First-principles data

With r2SCAN ΔSCF on r2SCAN+rVV10 geometries, we obtain for a surface Si atom (bonded to 4 O; 4.3 Å below the surface's top heavy atom; one of 4 alike) of (101)-oriented α-cristobalite SiO<sub>2</sub> with surface concentrations of 2.4 × 10¹⁴ OSi(CH3)3/cm² and 2.4 × 10¹⁴ OH/cm² (remark: its lab check passed, but had no case like this; one of several forms of this termination) a core-level Si 2p3/2 binding energy (from the vacuum level, calibrated to one measured line) of 107.73 eV, a core-level Si 2p3/2 binding-energy shift (relative to the substrate's own line) of -0.12 eV, an initial-state part of the Si 2p3/2 shift (relative to the substrate's own line) of -0.15 eV and a final-state (screening) part of the Si 2p3/2 shift (relative to the substrate's own line) of 0.03 eV.
Calculations on a Si atom (bonded to O and 3 C) of intact adsorbed SiMe3(OMe) on bare Si(100) p(2×2) surface with tilted dimers (areal coverage of 0.85 per square nanometer) with PBEsol ΔSCF on r2SCAN+rVV10 geometries (remark: its lab check passed, but had no case like this; at best metastable, as a reacted form is lower) yield a core-level Si 2p3/2 binding energy (from the vacuum level of the adsorbate-free surface, calibrated to one measured line) of 106.94 eV and a core-level Si 2p3/2 binding-energy shift (relative to the substrate's own line) of 2.60 eV.